Computed values

## V3TeI4Br3 [P1]
hybrid DFT (HSE06) results
computed band gap: 1.51 eV

## CuSbOS [Pbcm]
hybrid DFT (HSE06) results
computed band gap: 1.56 eV